Calculated properties

When LaInPb (I41md) is calculated with LDA (remark: doubtful: it includes the strain energy of another functional's geometry), the enthalpy of formation is -0.35 eV per atom.
We ran GGA-PBE on PbZnSe2 (P3m1) (remark: doubtful: it includes the strain energy of another functional's geometry) and found that its enthalpy of formation is -0.48 eV per atom.
We ran PET-OMat-S (machine-learned potential) on PbGe5C2 (P3m1) (remark: doubtful: it includes the strain energy of another functional's geometry) and found that its enthalpy of formation is 0.61 eV per atom.
Experimentally, SiC (phase not stated) has a formation enthalpy of -67 kJ/mol (298 K). We ran LDA on SiC (P-6m2) and found that its enthalpy of formation is 0.97 eV per atom.
When SnSiO4 (C2221) is calculated with MACE-MPA-0 (machine-learned potential), the enthalpy of formation is -2.22 eV per atom.
When ZrNb5CN5 (P3m1) is calculated with PET-MAD-S 1.6 (machine-learned potential), the enthalpy of formation is -1.30 eV per atom.
We ran GGA-PBE on IrCo2 (P3m1) and found that its enthalpy of formation is 0.04 eV per atom.
We ran LAK on CdIn (R-3m) (remark: doubtful: it includes the strain energy of another functional's geometry) and found that its enthalpy of formation is 0.03 eV per atom.